Simulation summary

| Formula | Space group | System | Method | Remark | Result |
|---|---|---|---|---|---|
| Al2SbAs | #115 | interstitial gold atom, ordered alloy | DD-RSH-CAM | a lower state may be missing; a further charge may be stable; this method missed its lab check | highest stable charge state 1 e; lowest stable charge state -1 e |
| gas-phase dissociation P(OEt)3 → P(OEt)2 + OEt | - | - | CCSD(T)//ωB97X-D3(BJ) | not checked against measurements; a structure keeps a stray imaginary mode | bond dissociation energy (BDE) at 0 K 4.03 eV |